Within PBE0, orthorhombic GaAlPSb [Pmm2] (+2% biaxial strain in the (010) plane, other dimensions held) (remark: doubtful: the step to a band edge, which was taken from another method's bands, may not hold here) is found to have a theoretical bandgap of 1.45 eV.

Within PBEsol, PtPdGeSi [Cm] is found to have an electronic density of states near the Fermi level (within about 0.4 eV) of 0.260 states/eV per atom and an energy relative to the ordered Pm structure of -7.280 meV atom⁻¹.

Within optB88-vdW, monoclinic Sc$_4$In$_3$N$_7$ [C2/m] (+1% uniaxial strain along [010]) is found to have a direction-averaged hole mass m$_h$ (harmonic mean) of 0.462 m₀.

orthorhombic AlGaAs$_2$ [Pmc2$_1$] was studied in PET-MAD-S 1.6+D3(BJ) (machine-learned potential), where its average volume per atom equals 22.6 Å3/atom.

Within PBEsol, In2GaPAs2 [P-4m2] (-1% biaxial strain in the (001) plane) is found to have a strain energy of 1.469 meV atom⁻¹ and an avg. in-plane stress (+ = tension) of -0.913 GPa.

Within r2SCAN, rhombohedral Hf$_2$ZrCP [R3m] is found to have an electronic density of states near the Fermi level (within about 0.2 eV) of 0.741 states/eV per atom.

Within PBEsol, CaTl2Sn [P4/mmm] is found to have an average volume per atom of 26.6 Å3/atom.

monoclinic YScAlN$_3$ [Cm] was studied in PET-OMAD-S (machine-learned potential), where its average volume per atom equals 11.2 Å3/atom.

rhombohedral LuNbC$_2$ [R-3m] was studied in PBE, where its E$_{form}$ equals -0.60 eV per atom.

orthorhombic W$_2$GeSiO$_8$ [Cmmm] was studied in MACE-MPA-0 (machine-learned potential), where its average volume per atom equals 10.5 Å3/atom.

Mo4SSe7 [P3m1] (+1% biaxial strain in the (0001) plane) was studied in LDA, where its theoretical bandgap equals 0.40 eV.

tetragonal TaNbSe$_5$ [I4mm] was studied in MACE-MPA-0 (machine-learned potential) (remark: without LO-TO splitting), where its highest Γ-point phonon frequency equals 272 cm-1.